First-principles data

* Ta-terminated θ-TaN(0001) surface, free of adsorbates, etch step SF6(g) → 3 F (each on 1 Ta) + SF3 (near the surface, with no covalent bond to it), where the SF3 is held as a cation (SF6 breaking its S-F bond), surface unit cell of 0.89 nm²: r2SCAN+rVV10 (remark: the surface is metastable, as it has a lower form) interatomic F-S distance in the activated complex (bond cleaved by the reaction) 1.76 Å, ν_imag of the transition state (lower bound) 331 cm^-1